Formula, Symmetry, System, Theory, Calculated band gap [eV]
ZrTeH2, R3m, -, HSE06, 0.67
Zr3MnO, Pm-3m, "-3% uniaxial strain along [110], other dimensions held", HSE06, 0.00